Computed values

compound  case  functional  remark  ²H quadrupole coupling constant C_Q [MHz]  η (EFG)
amorphous InGaZnO4 of low density (5.24 g/cm³)  H atom (of a hydroxyl; nearest O at 1.012 and 1.59 Å; its O has Ga at 1.93 Å (which has 3 O), In at 2.09 Å (5 O), In at 2.62 Å (6 O)) at interstitial H (charge -1; as a hydroxyl; nearest metals Ga at 2.5 Å, In at 2.6 Å, In at 2.8 Å, In at 2.8 Å and In at 3.1 Å)  HSE06 on r²SCAN geometries  such values missed their lab check, which had only other elements; a learned potential made the glass; metals trap two of the electrons, and in HSE06 such forms are almost never as stable as charge +1  0.168  0.13